Calculated properties

Within MACE-MPA-0 (machine-learned potential), orthorhombic RuCo<sub>2</sub>IrSi<sub>8</sub> in No. 65 is found to have a formation energy of -0.4 eV per atom.
A 2D form of beta-MgCl<sub>2</sub> in No. 164 (1 layer) was studied in r2SCAN+rVV10 (remark: doubtful: it includes the strain energy of another functional's geometry), where its formation energy equals -2.2 eV per atom.
Y2ScAl2InN6 in C2/m was studied in PET-OMat-S (machine-learned potential), where its formation energy equals -1.1 eV per atom.
trigonal GeBi<sub>2</sub>Sb<sub>2</sub>Te<sub>7</sub> in No. 156 was studied in r2SCAN+rVV10 (remark: doubtful: it includes the strain energy of another functional's geometry), where its formation energy equals -0.2 eV per atom.
Within LDA, monoclinic PbGeF<sub>4</sub> in No. 4 is found to have a formation energy of -2.5 eV per atom.
Within optB86b-vdW, cubic CoCuAl in No. 216 (remark: doubtful: it includes the strain energy of another functional's geometry) is found to have a formation energy of 0.2 eV per atom.
LiZnPTe2Se2 in C2 was studied in r2SCAN (remark: doubtful: it includes the strain energy of another functional's geometry), where its formation energy equals -0.5 eV per atom.
monoclinic ordered Si<sub>0.75</sub>Ge<sub>0.25</sub>O<sub>2</sub> in No. 12 was studied in LDA, where its formation energy equals -2.8 eV per atom.
TaPO5 in P4/nmm was studied in PW91, where its formation energy equals -2.6 eV per atom.
Within PET-OMat-S (machine-learned potential), alpha-GeSe in No. 62 (remark: doubtful: it includes the strain energy of another functional's geometry) is found to have a formation energy of -0.2 eV per atom. Experimentally, GeSe (Pnma) has a formation enthalpy of -50.3 kJ/mol (298.15 K, fluorine combustion calorimetry).
Within PET-OMat-S+D3(BJ) (machine-learned potential), monoclinic MgCd<sub>3</sub>Hg<sub>2</sub>Zn<sub>2</sub>Te<sub>8</sub> in No. 5 is found to have a formation energy of -0.3 eV per atom.
monoclinic Pb<sub>2</sub>Si<sub>4</sub>C<sub>5</sub>Ge in No. 8 was studied in LAK (remark: doubtful: it includes the strain energy of another functional's geometry), where its formation energy equals 0.6 eV per atom.
Mo4SSeTe6 in #6 was studied in PBE+D3(BJ), where its formation energy equals -0.3 eV per atom.
Within RPBE+D3, rhombohedral MgSiO<sub>3</sub> in No. 155 (remark: doubtful: it includes the strain energy of another functional's geometry) is found to have a formation energy of -2.5 eV per atom. Experiment gives MgSiO3 (enstatite, Pbca) a formation enthalpy of -1548.9 kJ/mol (298 K).
Within PET-OMat-S (machine-learned potential), orthorhombic VCoSi in No. 62 is found to have a formation energy of -0.6 eV per atom.
orthorhombic Fe<sub>3</sub>CoB<sub>2</sub> in No. 42 was studied in MACE-MPA-0 (machine-learned potential), where its formation energy equals -0.3 eV per atom.
Co2PtPdSi2 in P-4m2 was studied in PBE, where its formation energy equals -0.5 eV per atom.
Within PBEsol, CoNiAlIn in I4/mmm is found to have a formation energy of -0.2 eV per atom.
SnSiO4 in P21 was studied in MACE-MPA-0 (machine-learned potential), where its formation energy equals -2.2 eV per atom.
Within r2SCAN+rVV10, monoclinic Co<sub>3</sub>Ni<sub>2</sub>Si<sub>10</sub> in No. 12 (remark: doubtful: it includes the strain energy of another functional's geometry) is found to have a formation energy of -0.4 eV per atom.
Within r2SCAN, monoclinic Y<sub>2</sub>Al<sub>2</sub>GeSi in No. 12 (remark: doubtful: it includes the strain energy of another functional's geometry) is found to have a formation energy of -0.7 eV per atom.
Within PET-OMat-S (machine-learned potential), monoclinic PbSi<sub>3</sub>Sn<sub>4</sub> in No. 8 is found to have a formation energy of 0.2 eV per atom.
Within PBEsol, In2PSb in R3m is found to have a formation energy of -0.1 eV per atom.
CaY2TeSe3 in Pm was studied in PBEsol, where its formation energy equals -1.8 eV per atom.
Within PBEsol, orthorhombic AgInS<sub>2</sub> is found to have a formation energy of -0.4 eV per atom.
CuBi in P63/mmc was studied in PBEsol, where its formation energy equals 0.1 eV per atom.
Within PBEsol, PdSeS in P212121 is found to have a formation energy of -0.3 eV per atom.
Within PBEsol, triclinic ZrSnGe<sub>2</sub>O<sub>8</sub> in No. 2 is found to have a formation energy of -2.1 eV per atom.
rhombohedral Al<sub>8</sub>C<sub>4</sub>S<sub>3</sub>O in No. 160 was studied in MACE-MPA-0 (machine-learned potential), where its formation energy equals -0.7 eV per atom.
monoclinic CoPtCu<sub>5</sub> in No. 8 was studied in PBEsol, where its formation energy equals 0.0 eV per atom.
Within PBEsol, orthorhombic Hf<sub>4</sub>CN in No. 65 (remark: doubtful: it includes the strain energy of another functional's geometry) is found to have a formation energy of -1.0 eV per atom.
tetragonal MnAu<sub>2</sub> in No. 139 was studied in PBEsol, where its formation energy equals -0.1 eV per atom.